Simulation summary

| crystal | space group | functional | E$_f$ [eV atom⁻¹] |
|---|---|---|---|
| CaMg$_2$CdTe$_2$Se$_2$ | I4/mmm, no. 139 | rMS-RPBEl | -1.00 |